Computed values

r²SCAN gives InAl2NAs2 [I-4m2, No. 119] a lattice constant a of 3.822 Å, a lattice constant c of 15.69 Å, a density of 4.818 g/cm³, a mean distance to the nearest neighbour of 2.257 Å, a shortest distance from In to its first shell of neighbours of 2.557 Å and a longest distance from In to its first shell of neighbours of 2.557 Å.